Calculated properties

* clean Si(001)-2x1, As top layer, reaction Te (adatom) + As (top layer) → Te (top layer) + As (adatom) (incorporation of an adatom), 2.36 nm² surface cell: r2SCAN+rVV10 d_avg(Te–host) for the Te adatom's bonds 2.59 Å, mean bond length ⟨d(Te–host)⟩ for Te in the first surface layer 2.61 Å